Calculated properties

1. CoRuCaSi2 in I-4m2, neutral Co self-interstitial, 25-atom cell, from the pure elements: AM05 (remark: doubtful: it includes the strain energy of another functional's geometry) ΔEf 1.4 eV
2. mercuric bromide in P-3m1, neutral Br self-interstitial, 27-atom cell, Br-rich: vdW-DF2 (remark: doubtful: it includes the strain energy of another functional's geometry) ΔEf 1.8 eV
3. Ti3HfC2N2 in P4/mmm, neutral N vacancy (next to 2 Hf and 4 Ti), 32-atom cell, from the pure elements: r2SCAN ΔEf 3.6 eV
4. Co4LaCa in F-43m, neutral Ca vacancy, 24-atom cell, from the pure elements: SevenNet-0 (machine-learned potential) ΔEf -0.1 eV
5. MoW2Ta in Fm-3m, neutral Mo vacancy, 32-atom cell, from the pure elements: HSE06 (remark: doubtful: it includes the strain energy of another functional's geometry) ΔEf 5.9 eV
6. Rh5FeTi2B2 in P4/mbm, neutral Rh vacancy (4-fold site), 40-atom cell, from the pure elements: PET-OMat-S (machine-learned potential) ΔEf 2.1 eV
7. SnRu2Zr in P4/mmm, neutral Ru vacancy, 32-atom cell, from the pure elements: r2SCAN ΔEf 1.5 eV
8. Al5ZnS8 in I-4m2, neutral S vacancy (next to 3 Al and 1 Zn), 28-atom cell, from the pure elements: r2SCAN ΔEf 3.6 eV